DFT results

Mn impurity at the Σ5 (310)[001] symmetric tilt grain boundary in face-centered cubic Rh, replacing Rh at the most open boundary site, coverage of one solute atom per 0.91 nm² by r2SCAN (remark: this method missed its lab check) → segregation energy relative to a substitutional site in bulk Rh (negative = favorable segregation) -0.15 eV